rev-vdW-DF2//r2SCAN+rVV10 gives the reaction [C5H7O2]* + MoO2Br2 → Br* + [C5H7O2]MoO2Br at a full inhibitor layer of acetylacetone (enol) (bound by Hacac + NH2* → C5H7O2* + NH3; 3.4 per nm²), less one molecule per cell, on amorphous Si3N4 with 4.3 NH2 and 4.3 NH per nm² (1.16 nm² cell) (remark: not checked against measurements; its edge-sharing tetrahedra may be unusually reactive; one patch of a glass that a learned potential made; the slab has a lower form) a ΔETS (vs. separated reactants) of 1.83 eV, an ETS − EIS, with the adsorbed state as initial state (IS) of 2.63 eV, a reaction energy from the separated reactants to the adsorbed products of 0.38 eV and a reaction energy to the fully separated products, referenced to the separated reactants of 0.14 eV. r2SCAN+rVV10 gives the reaction [CH3O3S]* + HfCp(NMe2)3 → NMe2* + [CH3O3S]Hf(C5H5)(NMe2)2* (HfCp(NMe2)3 = (cyclopentadienyl)tris(dimethylamido)hafnium) at a full inhibitor layer of methanesulfonic acid (bound by MeSO3H + OH* → CH3SO3* + H2O; 4.2 per nm²), less one molecule per cell, on amorphous HfO₂ film surface with an areal OH density of 6.7/nm² (1.19 nm² surface unit cell) (remark: not checked against measurements; from a constrained structure, not a true saddle; one patch of a glass that a learned potential made; the reference layer relaxed to a lower form) a ΔETS (vs. separated reactants) of 0.85 eV and an ETS − EIS, with the adsorbed state as initial state (IS) of 1.77 eV. optB88-vdW//r2SCAN+rVV10 predicts that the reaction O-H* + HfCl4 → O-HfCl3* + HCl at a full inhibitor layer of trimethoxy(propyl)silane (bound by Si(nPr)(OMe)3 + H* → SiC5H13O2* + CH4O; 2.0 per nm²), less one molecule per cell, on amorphous TiO2 with 4.1 OH per nm² (1.46 nm² cell) (remark: not checked against measurements; an unconfirmed saddle; one patch of a glass that a learned potential made) has a ΔETS (vs. separated reactants) of -1.17 eV, an ETS − EIS, with the adsorbed state as initial state (IS) of 0.62 eV and a change in transition-state energy due to the inhibitor (inhibited − uninhibited, most favorable site on each) of 0.21 eV. HSE06-D3(BJ)//r2SCAN+rVV10 gives the reaction O-H* + Mo(PhEt)2 → O-Mo(PhEt)(PhEt·H)* (Mo(PhEt)2 = bis(ethylbenzene)molybdenum) at a full inhibitor layer of acetic acid (bound by AcOH + OH* → C2H3O2* + H2O; 3.4 per nm²), less one molecule per cell, on amorphous SiO₂ film surface with an areal OH density of 4.1/nm² (1.45 nm² surface unit cell) (remark: not checked against measurements; an unconfirmed saddle; one patch of a glass that a learned potential made; the slab has a lower form) a ΔETS (vs. separated reactants) of 1.62 eV and a change in transition-state energy due to the inhibitor (inhibited − uninhibited, most favorable site on each) of 1.72 eV. rev-vdW-DF2//r2SCAN+rVV10 predicts that the reaction O-H* + Mo(PhEt)2 → O-Mo(PhEt)(PhEt·H)* (Mo(PhEt)2 = bis(ethylbenzene)molybdenum) at a full inhibitor layer of acetic acid (bound by AcOH + OH* → C2H3O2* + H2O; 5.4 per nm²) on amorphous Al₂O₃ film surface with an areal OH density of 7.2/nm² (1.11 nm² surface unit cell) (remark: not checked against measurements; an unconfirmed saddle; one patch of a glass that a learned potential made; the reference layer relaxed to a lower form; the slab has a lower form) has a ΔETS (vs. separated reactants) of 4.14 eV, an ETS − EIS, with the adsorbed state as initial state (IS) of 4.80 eV and a change in transition-state energy due to the inhibitor (inhibited − uninhibited, most favorable site on each) of 3.67 eV. rev-vdW-DF2//r2SCAN+rVV10 gives the reaction O-[C3H9Si]* + MoO2Cl2 → O-MoOCl2(O[C3H9Si])* at a full inhibitor layer of (dimethylamino)trimethylsilane (bound by SiMe3(NMe2) + H* → SiC3H9* + C2H7N; 2.5 per nm²) on amorphous Si₂N₂O (1.7 NH₂/nm², 3.4 OH/nm², 3.4 NH/nm²) (1.18 nm² surface unit cell) (remark: not checked against measurements; its edge-sharing tetrahedra may be unusually reactive; one patch of a glass that a learned potential made; the slab has a lower form) a ΔETS (vs. separated reactants) of 1.45 eV, an ETS − EIS, with the adsorbed state as initial state (IS) of 1.82 eV and a reaction energy from the separated reactants to the adsorbed products of -0.05 eV. optB88-vdW//r2SCAN+rVV10 predicts that the reaction MoCl5 → MoCl4* + Cl* at a full inhibitor layer of trimethoxy(phenyl)silane (bound by SiPh(OMe)3 → SiC9H13O3* + ½ H2; 1.3 per nm²), less one molecule per cell, on bare W(110) (1.48 nm² cell) (remark: not checked against measurements; an unconfirmed saddle) has a ΔETS (vs. separated reactants) of -6.07 eV, an ETS − EIS, with the adsorbed state as initial state (IS) of 0.12 eV and a change in transition-state energy due to the inhibitor (inhibited − uninhibited, most favorable site on each) of -0.07 eV. optB88-vdW//r2SCAN+rVV10 gives the reaction Ru(PhEt)(Et-chd) → Ru(PhEt)* + Et-chd* (Ru(PhEt)(Et-chd) = (1-ethyl-1,4-cyclohexadiene)(ethylbenzene)ruthenium) at a full inhibitor layer of (dimethylamino)trimethylsilane (bound by SiMe3(NMe2) → SiC5H14N* + ½ H2; 1.9 per nm²) on clean ruthenium (0001) surface (1.57 nm² surface unit cell) (remark: not checked against measurements; from a constrained structure, not a true saddle; the inhibitors move aside, over an unknown barrier) a ΔETS (vs. separated reactants) of 1.93 eV, an ETS − EIS, with the adsorbed state as initial state (IS) of 2.62 eV and a change in transition-state energy due to the inhibitor (inhibited − uninhibited, most favorable site on each) of 3.75 eV.